Calculated properties

Sn₂SiGeO₈ (space group Pmmm) by PBEsol -> cell volume per atom 10.5 Å^3/atom
HfTiO₄(001) surface (space group C2/m), 14.5 Å slab by PBEsol -> CBM depth below vacuum 3.93 eV
WMo₃Te₈ (space group Pmm2) by PW91 (remark: doubtful: it includes the strain energy of another functional's geometry) -> enthalpy of formation -0.23 eV/atom
Sn₂Ge₂S₇Se (space group P3m1) by PET-OMAD-S+D3(BJ) (machine-learned potential) -> incompressibility 47 GPa
GeSiO₄(110) surface (space group I4₁md), 6.5 Å slab by r2SCAN+rVV10 -> CBM depth below vacuum 5.09 eV
Mg₅S₄Te(112̄0) surface (space group R3̄m), 7.5 Å slab by RPBE -> valence band maximum below the vacuum level 4.41 eV
BaYCu2O5 (space group P4/mmm), Co substituting for Cu, 1 in 8 by PBEsol (remark: doubtful: it includes the strain energy of another functional's geometry) -> energy of substitution -1.49 eV
CoSBr (space group Pmmn) by PBE -> near-Fermi-level density of states (DOS, window half-width ≈ 0.2 eV) 0.272 states/eV per atom